Within PBEsol + Boltzmann transport with a constant mean free path, GaNi₂ [P6₃/mmc] (relaxed using the r2SCAN functional) (remark: the same calculation in r2SCAN missed its lab check; the lattice has imaginary phonons at 295 K in one or more functionals; so anisotropic that a polycrystal's value can lie far from the mean) is found to have an apparent carrier concentration from the magnitude of the mean Hall coefficient at 295 K of 19.2 ×10²² cm⁻³ and a Hall-effect mobility at 295 K per nm of carrier mean free path of 0.276 cm² V⁻¹ s⁻¹. orthorhombic copper(II) sulfide [Cmcm] (r2SCAN-relaxed structure, a < b < c) was studied in PBEsol + Boltzmann transport with a constant mean free path (remark: the same calculation in r2SCAN missed its lab check; so anisotropic that a polycrystal's value can lie far from the mean), where its apparent carrier concentration from the magnitude of the mean Hall coefficient at 295 K equals 1.31 ×10²² cm⁻³ and its Hall-effect mobility at 295 K per nm of carrier mean free path equals 2.16 cm² V⁻¹ s⁻¹. InHg [R3̄m] (relaxed using the r2SCAN functional) was studied in LAK + Boltzmann transport with a constant mean free path (remark: the same calculation in r2SCAN missed its lab check), where its apparent carrier concentration from the magnitude of the mean Hall coefficient at 295 K equals 14.8 ×10²² cm⁻³ and its Hall-effect mobility at 295 K per nm of carrier mean free path equals 0.499 cm² V⁻¹ s⁻¹. Within PBEsol + Boltzmann transport with a constant mean free path, Lu2Zn17 [R-3m] (r2SCAN structure) (remark: the same calculation in r2SCAN missed its lab check; the mean Hall coefficient's sign depends on the scattering that is assumed) is found to have an apparent carrier concentration from the magnitude of the mean Hall coefficient at 295 K of 3.06 ×10²² cm⁻³ and a Hall-effect mobility at 295 K per nm of carrier mean free path of 1.09 cm² V⁻¹ s⁻¹. Hf5CuPb3 [P63/mcm] (r2SCAN structure) was studied in LAK + Boltzmann transport with a constant mean free path (remark: the same calculation in r2SCAN missed its lab check; may not be converged; so anisotropic that a polycrystal's value can lie far from the mean), where its apparent carrier concentration from the magnitude of the mean Hall coefficient at 295 K equals 3.11 ×10²² cm⁻³ and its Hall-effect mobility at 295 K per nm of carrier mean free path equals 1.06 cm² V⁻¹ s⁻¹. Within HSE06 + Boltzmann transport with a constant mean free path, Bi₄Pt₃La₃ [I4̄3d] (relaxed using the r2SCAN functional) (remark: the same calculation in r2SCAN missed its lab check; without dispersion, so weakly bound layers or chains may lie too far apart) is found to have an apparent carrier concentration from the magnitude of the mean Hall coefficient at 295 K of 2.03 ×10²² cm⁻³ and a Hall-effect mobility at 295 K per nm of carrier mean free path of 0.767 cm² V⁻¹ s⁻¹. Within r2SCAN+SOC + Boltzmann transport with a constant mean free path, MnP-type WP [Pnma] (r2SCAN structure, axes b < a < c) (remark: the same calculation in r2SCAN missed its lab check; so anisotropic that a polycrystal's value can lie far from the mean) is found to have an apparent carrier concentration from the magnitude of the mean Hall coefficient at 295 K of 2.65 ×10²² cm⁻³ and a Hall-effect mobility at 295 K per nm of carrier mean free path of 1.33 cm² V⁻¹ s⁻¹. Within r2SCAN + Boltzmann transport with a constant mean free path, α-ThSi2-type LaGe2 [I41/amd] (r2SCAN structure) (remark: this method missed its lab check) is found to have an apparent carrier concentration from the magnitude of the mean Hall coefficient at 295 K of 1.04 ×10²² cm⁻³ and a Hall-effect mobility at 295 K per nm of carrier mean free path of 3.15 cm² V⁻¹ s⁻¹. Within HSE06 + Boltzmann transport with a constant mean free path, CuAl2-type dimolybdenum boride (relaxed using the r2SCAN functional) (remark: the same calculation in r2SCAN missed its lab check; the lattice has imaginary phonons at 295 K in one or more functionals) is found to have an apparent carrier concentration from the magnitude of the mean Hall coefficient at 295 K of 3.03 ×10²² cm⁻³ and a Hall-effect mobility at 295 K per nm of carrier mean free path of 2.36 cm² V⁻¹ s⁻¹. GaYI [P3̄m1] (relaxed using the r2SCAN functional) was studied in HSE06 + Boltzmann transport with a constant mean free path (remark: the same calculation in r2SCAN missed its lab check; without dispersion, so weakly bound layers or chains may lie too far apart; its Fermi surface is small, so slight doping could change this greatly; so anisotropic that a polycrystal's value can lie far from the mean), where its apparent carrier concentration from the magnitude of the mean Hall coefficient at 295 K equals 0.369 ×10²² cm⁻³ and its Hall-effect mobility at 295 K per nm of carrier mean free path equals 1.04 cm² V⁻¹ s⁻¹. Cu₅Cs₂Se₄ [Cmcm] (r2SCAN-relaxed structure, a < c < b) was studied in r2SCAN + Boltzmann transport with a constant mean free path (remark: this method missed its lab check; so anisotropic that a polycrystal's value can lie far from the mean; numerically unsure, as it hardly conducts in one direction), where its apparent carrier concentration from the magnitude of the mean Hall coefficient at 295 K equals 0.142 ×10²² cm⁻³. rhodium diselenide [Pnma] (r²SCAN geometry, b < c < a setting) was studied in r2SCAN + Boltzmann transport with a constant mean free path (remark: this method missed its lab check; it has a gap, or nearly one, in some functional, so may be no metal; the bands' parts of the mean Hall coefficient nearly cancel, so unequal scattering could change even its sign), where its apparent carrier concentration from the magnitude of the mean Hall coefficient at 295 K equals 0.217 ×10²² cm⁻³ and its Hall-effect mobility at 295 K per nm of carrier mean free path equals 2.05 cm² V⁻¹ s⁻¹. Within LAK + Boltzmann transport with a constant mean free path, CaZn2Ge2 [I4/mmm] (r2SCAN structure) (remark: the same calculation in r2SCAN missed its lab check) is found to have an apparent carrier concentration from the magnitude of the mean Hall coefficient at 295 K of 7.07 ×10²² cm⁻³ and a Hall-effect mobility at 295 K per nm of carrier mean free path of 0.354 cm² V⁻¹ s⁻¹. antiperovskite InSc₃N (relaxed using the r2SCAN functional) was studied in r2SCAN+SOC + Boltzmann transport with a constant mean free path (remark: the same calculation in r2SCAN missed its lab check), where its apparent carrier concentration from the magnitude of the mean Hall coefficient at 295 K equals 1.58 ×10²² cm⁻³ and its Hall-effect mobility at 295 K per nm of carrier mean free path equals 1.99 cm² V⁻¹ s⁻¹. Within LAK + Boltzmann transport with a constant mean free path, fluorite-type niobium dihydride [Fm3̄m] (relaxed using the r2SCAN functional) (remark: the same calculation in r2SCAN missed its lab check) is found to have an apparent carrier concentration from the magnitude of the mean Hall coefficient at 295 K of 4.66 ×10²² cm⁻³ and a Hall-effect mobility at 295 K per nm of carrier mean free path of 1.66 cm² V⁻¹ s⁻¹. cubic rhenium trioxide (relaxed using the r2SCAN functional) was studied in r2SCAN + Boltzmann transport with a constant mean free path (remark: this method missed its lab check), where its apparent carrier concentration from the magnitude of the mean Hall coefficient at 295 K equals 2.54 ×10²² cm⁻³ and its Hall-effect mobility at 295 K per nm of carrier mean free path equals 1.91 cm² V⁻¹ s⁻¹. Within HSE06 + Boltzmann transport with a constant mean free path, Al₇Cu₂Ca₃ [R3̄m] (relaxed using the r2SCAN functional) (remark: the same calculation in r2SCAN missed its lab check) is found to have an apparent carrier concentration from the magnitude of the mean Hall coefficient at 295 K of 4.52 ×10²² cm⁻³ and a Hall-effect mobility at 295 K per nm of carrier mean free path of 0.874 cm² V⁻¹ s⁻¹. Within r2SCAN+SOC + Boltzmann transport with a constant mean free path, cubic perovskite AuCsCl₃ (relaxed using the r2SCAN functional) (remark: the same calculation in r2SCAN missed its lab check; without dispersion, so weakly bound layers or chains may lie too far apart) is found to have an apparent carrier concentration from the magnitude of the mean Hall coefficient at 295 K of 1.25 ×10²² cm⁻³ and a Hall-effect mobility at 295 K per nm of carrier mean free path of 1.63 cm² V⁻¹ s⁻¹. Within r2SCAN + Boltzmann transport with a constant mean free path, Ni₅Sc₉Ge₈ [Immm] (r2SCAN-relaxed structure, a < b < c) (remark: this method missed its lab check; may not be converged; so anisotropic that a polycrystal's value can lie far from the mean) is found to have an apparent carrier concentration from the magnitude of the mean Hall coefficient at 295 K of 2.92 ×10²² cm⁻³ and a Hall-effect mobility at 295 K per nm of carrier mean free path of 0.819 cm² V⁻¹ s⁻¹. fcc cesium (relaxed using the r2SCAN functional) was studied in LAK + Boltzmann transport with a constant mean free path (remark: the same calculation in r2SCAN missed its lab check), where its apparent carrier concentration from the magnitude of the mean Hall coefficient at 295 K equals 0.825 ×10²² cm⁻³ and its Hall-effect mobility at 295 K per nm of carrier mean free path equals 2.39 cm² V⁻¹ s⁻¹. Within LAK + Boltzmann transport with a constant mean free path, MnP-type molybdenum monoarsenide [Pnma] (structure optimized with r2SCAN, axes chosen so that c > a > b) (remark: the same calculation in r2SCAN missed its lab check) is found to have an apparent carrier concentration from the magnitude of the mean Hall coefficient at 295 K of 1.65 ×10²² cm⁻³ and a Hall-effect mobility at 295 K per nm of carrier mean free path of 1.91 cm² V⁻¹ s⁻¹. CsCl-type AgMg (relaxed using the r2SCAN functional) was studied in r2SCAN + Boltzmann transport with a constant mean free path (remark: this method missed its lab check), where its apparent carrier concentration from the magnitude of the mean Hall coefficient at 295 K equals 11.2 ×10²² cm⁻³ and its Hall-effect mobility at 295 K per nm of carrier mean free path equals 0.603 cm² V⁻¹ s⁻¹. Within LAK + Boltzmann transport with a constant mean free path, BiIn₂ [P6₃/mmc] (relaxed using the r2SCAN functional) (remark: the same calculation in r2SCAN missed its lab check; without dispersion, so weakly bound layers or chains may lie too far apart) is found to have an apparent carrier concentration from the magnitude of the mean Hall coefficient at 295 K of 1.52 ×10²² cm⁻³ and a Hall-effect mobility at 295 K per nm of carrier mean free path of 2.95 cm² V⁻¹ s⁻¹. B2 ZnLa (relaxed using the r2SCAN functional) was studied in LAK + Boltzmann transport with a constant mean free path (remark: the same calculation in r2SCAN missed its lab check; the lattice has imaginary phonons at 295 K in one or more functionals), where its apparent carrier concentration from the magnitude of the mean Hall coefficient at 295 K equals 6.04 ×10²² cm⁻³ and its Hall-effect mobility at 295 K per nm of carrier mean free path equals 0.830 cm² V⁻¹ s⁻¹. Within r2SCAN + Boltzmann transport with a constant mean free path, Pd5HgSe [P4/mmm] (r2SCAN structure) (remark: this method missed its lab check) is found to have an apparent carrier concentration from the magnitude of the mean Hall coefficient at 295 K of 1.63 ×10²² cm⁻³ and a Hall-effect mobility at 295 K per nm of carrier mean free path of 1.45 cm² V⁻¹ s⁻¹. Within PBEsol + Boltzmann transport with a constant mean free path, Ga₁₂PdLu₄ [Im3̄m] (relaxed using the r2SCAN functional) (remark: the same calculation in r2SCAN missed its lab check) is found to have an apparent carrier concentration from the magnitude of the mean Hall coefficient at 295 K of 0.875 ×10²² cm⁻³ and a Hall-effect mobility at 295 K per nm of carrier mean free path of 2.43 cm² V⁻¹ s⁻¹. SnPd₂Li [Fm3̄m] (relaxed using the r2SCAN functional) was studied in r2SCAN + Boltzmann transport with a constant mean free path (remark: this method missed its lab check; the lattice has imaginary phonons at 295 K in one or more functionals; the bands' parts of the mean Hall coefficient nearly cancel, so unequal scattering could change even its sign), where its apparent carrier concentration from the magnitude of the mean Hall coefficient at 295 K equals 112 ×10²² cm⁻³ and its Hall-effect mobility at 295 K per nm of carrier mean free path equals 0.0675 cm² V⁻¹ s⁻¹. Cu₄Hf₃Si₄ [Immm] (r2SCAN-relaxed structure, a < b < c) was studied in r2SCAN+SOC + Boltzmann transport with a constant mean free path (remark: the same calculation in r2SCAN missed its lab check), where its apparent carrier concentration from the magnitude of the mean Hall coefficient at 295 K equals 2.41 ×10²² cm⁻³ and its Hall-effect mobility at 295 K per nm of carrier mean free path equals 1.44 cm² V⁻¹ s⁻¹. Within r2SCAN+SOC + Boltzmann transport with a constant mean free path, C15 Be₂Ta (relaxed using the r2SCAN functional) (remark: the same calculation in r2SCAN missed its lab check; the mean Hall coefficient's sign depends on the scattering that is assumed) is found to have an apparent carrier concentration from the magnitude of the mean Hall coefficient at 295 K of 5.49 ×10²² cm⁻³ and a Hall-effect mobility at 295 K per nm of carrier mean free path of 0.694 cm² V⁻¹ s⁻¹. Within r2SCAN+SOC + Boltzmann transport with a constant mean free path, Al₃Pd₅ [Pbam] (crystal structure from r2SCAN, cell edges c, a, b in order of increasing length) (remark: the same calculation in r2SCAN missed its lab check) is found to have an apparent carrier concentration from the magnitude of the mean Hall coefficient at 295 K of 1.51 ×10²² cm⁻³ and a Hall-effect mobility at 295 K per nm of carrier mean free path of 2.33 cm² V⁻¹ s⁻¹. SnSc₃C [Pm3̄m] (relaxed using the r2SCAN functional) was studied in LAK + Boltzmann transport with a constant mean free path (remark: the same calculation in r2SCAN missed its lab check), where its apparent carrier concentration from the magnitude of the mean Hall coefficient at 295 K equals 1.64 ×10²² cm⁻³ and its Hall-effect mobility at 295 K per nm of carrier mean free path equals 1.90 cm² V⁻¹ s⁻¹. Within r2SCAN+SOC + Boltzmann transport with a constant mean free path, LuPd2Sn [Fm-3m] (r2SCAN structure) (remark: the same calculation in r2SCAN missed its lab check) is found to have an apparent carrier concentration from the magnitude of the mean Hall coefficient at 295 K of 1.81 ×10²² cm⁻³ and a Hall-effect mobility at 295 K per nm of carrier mean free path of 2.49 cm² V⁻¹ s⁻¹.